1. ZnBeSi2O6 (C222): r2SCAN mass density 3.06 g/cc, cohesive energy 5.89 eV/atom
2. wurtzite MgS (P63mc): PBEsol mass density 2.08 g/cc [measured: MgS (Fm-3m): density 2.68 g/cm³ (pycnometry)]
3. D03 Fe3Ge: PBE mass density 8.53 g/cc, formation energy with respect to competing phases -8 meV per atom, cohesive energy 4.71 eV/atom, electronic density of states at the Fermi level N(EF) 0.88 per eV per atom
4. trigonal PbSnTa2S4 (P-3m1, #164): r2SCAN mass density 7.88 g/cc, formation energy with respect to competing phases 20 meV per atom, cohesive energy 5.20 eV/atom, electronic density of states at the Fermi level N(EF) 0.27 per eV per atom
5. rhombohedral ZrHCl (R-3m, #166): r2SCAN+rVV10 mass density 4.66 g/cc, formation energy with respect to competing phases 55 meV per atom, cohesive energy 4.50 eV/atom, electronic density of states at the Fermi level N(EF) 0.27 per eV per atom
6. tetragonal BaAc2Te4 (I-42d, #122): r2SCAN+rVV10 mass density 7.16 g/cc, formation energy with respect to competing phases -34 meV per atom, cohesive energy 4.86 eV/atom
7. monoclinic Ge2AsSeCl3 (Pm, #6): r2SCAN mass density 3.17 g/cc, formation energy with respect to competing phases 28 meV per atom, cohesive energy 3.09 eV/atom
8. tetragonal TlZnGaSe4 (I-4, #82): optB86b-vdW mass density 5.90 g/cc, formation energy with respect to competing phases 62 meV per atom
9. rhombohedral LiMg2Ni2Sb2 (R3m, #160): PBEsol mass density 6.03 g/cc, electronic density of states at the Fermi level N(EF) 0.25 per eV per atom
10. rhombohedral NiCoO2 (R-3m, #166): r2SCAN+U mass density 6.61 g/cc, formation energy with respect to competing phases 2 meV per atom
11. rhombohedral Mg2Zn3Se5 (R3m, #160): PBE mass density 4.27 g/cc, formation energy with respect to competing phases 12 meV per atom, cohesive energy 2.86 eV/atom
12. trigonal Li2SnTe2 (P-3m1, #164): r2SCAN+rVV10 mass density 4.80 g/cc, cohesive energy 3.11 eV/atom